Crystal, Space group, Theory, Theoretical E_gap [eV]
TlSnCl3, Cmc21, HSE, 2.97